Computed values

1. bismuth antimonide (R3m, No. 160): HSE06 (remark: doubtful: the gap is so narrow that the bands may be crossed or inverted) calculated band gap E_g 0.1 eV